Computed values

r2SCAN meta-GGA predicts that a neutral Ga interstitial in Ga5AlAs5Sb [Pm] (24-atom cell, from the pure elements) (remark: doubtful) has a defect formation enthalpy ΔHf of 2.83 eV.

WC gives a neutral Ni-on-Al antisite (next to 10 Al and 2 Ni) in NiAl3 [Pmmm] (32-atom cell) a density of states N(E) averaged over approximately EF ± 0.4 eV of 0.393 states/eV per atom.

HISS predicts that a TlAsSe3(100) slab [P21] (19.1 Å slab) has a calculated lowest direct bandgap of 1.657 eV.

DFT (PBEsol) gives the (010) surface of Sr2ScZrO6 [P21/c] (8.7 Å film) an E_surf of 1.08 J/m².

TM predicts that NbW [P4/nmm] has a calculated bandgap of 0.00 eV.

DFT-LDA gives a neutral Si vacancy (next to 1 C) in GeSi6C [Amm2] (64-atom cell) a density of states N(E) averaged over approximately EF ± 0.4 eV of 0.149 states/eV per atom.

r2SCAN meta-GGA predicts that a Hf5TaRu6(001) slab [Immm] (6.8 Å slab) has an electron work function of 4.40 eV.

r2SCAN meta-GGA gives a Cu_Ru center in Ru2NiB2 [P4/mbm] (on 1 of 16 sublattice sites) a unit cell dimension a of 5.367 Å, a c lattice constant of 3.334 Å, an average bond length at the dopant site (15 nearest neighbors) of 2.535 Å and a change in average atomic volume of -0.299 %.

r2SCAN meta-GGA predicts that a W_Cr center in Ti2CrPt9 [P4/mmm] (on 1 of 4 sublattice sites) has a unit cell dimension a of 3.919 Å, a c lattice constant of 11.76 Å, an average bond length at the dopant site (12 nearest neighbors) of 2.758 Å and a change in average atomic volume of 0.339 %.

r2SCAN+rVV10 gives a CoCu(11-20) slab [R-3m] (6.2 Å slab) an electron work function of 4.47 eV.

HSE12 predicts that the (11-20) surface of Na2Li2CaBi2 [R-3m] (7.4 Å film) has an ionisation energy of 4.17 eV.

r2SCAN meta-GGA gives a Zr2PtSi2Ge(100) slab [Pmn21] (4.0 Å slab) a mean nearest-neighbor separation of 2.550 Å, an extent of the slab's atomic coordinates along the surface normal of 2.563 Å and a minimum nearest-neighbour distance of 2.401 Å.

HSE12 gives an Y6CoCu5(001) slab [Immm] (21.6 Å slab) a density of states N(E) averaged over approximately EF ± 0.2 eV of 0.536 states/eV per atom.

DFT (PBEsol) gives a Co3Ag3Cu(11-20) slab [R3m] (6.7 Å slab) an electron work function of 4.37 eV.

r2SCAN meta-GGA gives the (100) surface of Sc2MnGe2 [P4/mbm] (13.0 Å film) (remark: not the ground state) a mean nearest-neighbor separation of 2.646 Å, an extent of the slab's atomic coordinates along the surface normal of 12.17 Å and a minimum nearest-neighbour distance of 2.553 Å.

HSE06 hybrid DFT predicts that Ni3Cu [R-3m] (remark: doubtful: it includes the strain energy of another functional's geometry) has an enthalpy of formation of -0.06 eV atom⁻¹.

r2SCAN+rVV10 gives an Y_Zn⁰ center in Y2FeZnC [P4/mmm] (30-site supercell, all Δμ = 0 relative to the elemental phases) (remark: doubtful: the cells may be in different spin or electronic states, so their differences needn't come from the stated change) a defect formation enthalpy ΔHf of 1.95 eV.

DFT (PBEsol) gives a Fr4RbBr5(010) slab [Immm] (7.3 Å slab) an E_surf of 0.08 J/m².

HSE06+D3 gives beryllium sulfide [P-3m1] a VRH shear modulus G of 21.18 GPa, an E_VRH of 53.96 GPa, a c11 of 174.4 GPa, a c12 of 48.01 GPa, a c13 of 4.47 GPa and a c33 of 29.65 GPa.

mBEEF predicts that MgLa14Bi [P4/mmm] has a density of states N(E) averaged over approximately EF ± 0.4 eV of 1.399 states/eV per atom.

rVV10 predicts that a nanosheet of ordered Hf0.2Zr0.8Se2 [C2/m] (2L) (remark: doubtful) has a conduction-band effective mass of 0.40 m_e.

r2SCAN meta-GGA predicts that ordered Hf0.25Ti0.75Se2 [P1] has a calculated bandgap of 0.40 eV.

r2SCAN+SOC predicts that an InGa4P4As(010) slab [Cm] (7.9 Å slab) (remark: doubtful: it includes the strain energy of another functional's geometry) has an E_surf of 0.79 J/m².

r2SCAN meta-GGA predicts that Zn substituting for Si (site 3 of 3) in Pd4GeSi3 [Pm] (1 in 12) has a density of states N(E) averaged over approximately EF ± 0.4 eV of 0.245 states/eV per atom.

PET-OMat-S (machine-learned potential) gives Pd2Cu3Ag2 [Cm] a VRH shear modulus G of 34.52 GPa, an E_VRH of 95.08 GPa, a highest Gamma-point phonon wavenumber of the calculated cell of 198.8 cm-1, an excess enthalpy over a mechanical mixture of C2/m Pd2Ag5 and C2/m Pd2Cu5 of 54.56 meV atom⁻¹, a Poisson's ratio (Voigt–Reuss–Hill average) of 0.377 and an aggregate compressional wave velocity VP of 4.161 km s⁻¹.

PBEsol+DMFT predicts that Pt substituting for Rh (site 1 of 2) in Ti6Rh7Al16 [Fm-3m] (1 in 7) has a maximum long-time d-shell magnetic moment in the paramagnetic phase of 0.172 μB and a largest instantaneous d-electron local moment of 1.647 μB.

r2SCAN+D3(BJ)-ATM gives the (010) surface of In3Ga2P5 [Imm2] (10.1 Å film) an electron affinity (EA) of 3.81 eV.

r2SCAN meta-GGA predicts that a slab cut parallel to the (110) plane of LaYInGa (around 8 angstroms thick, outermost indium swapped out for lead) has an electron work function of 3.80 eV.

r2SCAN meta-GGA predicts that the (110) surface of Pt4PdZn5 [P4/mmm] (6.0 Å film) has an E_surf of 1.68 J/m².

HSE06 hybrid DFT predicts that a Sn_Co center in L12 TaCo3 [Pm-3m] (on 1 of 24 sublattice sites) has a density of states N(E) averaged over approximately EF ± 0.4 eV of 0.338 states/eV per atom.

r2SCAN meta-GGA predicts that a neutral As interstitial in Ca8As5Se [I-4] (28-atom cell) has a density of states N(E) averaged over approximately EF ± 0.4 eV of 0.222 states/eV per atom.

AM05 predicts that a Rh_Sc⁰ center in LaScRhSi2 [I-4m2] (25-site supercell, all Δμ = 0 relative to the elemental phases) (remark: doubtful: it includes the strain energy of another functional's geometry) has a defect formation enthalpy ΔHf of -0.36 eV.